We ran r2SCAN meta-GGA on Hg$_4$MgSeTe$_5$Zn (space group Cm, no. 8) and found that its density ρ is 6.786 g/cm³, its average distance from each atom to its closest neighbor is 2.719 Å, its unit cell dimension a is 15.01 Å, its unit-cell edge length b is 4.529 Å, its c-axis lattice parameter is 12.80 Å and its angle between the a and c axes of the conventional cell is 115.2 °.
When Ba$_2$O$_6$SeSr (space group R$\bar{3}$, no. 148) (on the lattice of Ba2SrTeO6) is calculated with HSE06 hybrid DFT, the calculated energy band gap is 3.90 eV.
We ran HSE06 hybrid DFT on P$_2$ScSi$_2$Zr (space group P4mm, no. 99) and found that its formation enthalpy is -0.74 eV atom⁻¹.
We ran r2SCAN meta-GGA on T2-MgAl2C2 (space group P-3m1) and found that its c$_{33}$ is 247.3 GPa, its c$_{44}$ is 93.27 GPa, its ν (Hill average) is 0.215, its isotropic aggregate V$_P$ is 9.684 km/s, its polycrystalline shear wave velocity is 5.833 km/s and its Debye temperature derived from elastic moduli is 854.5 K.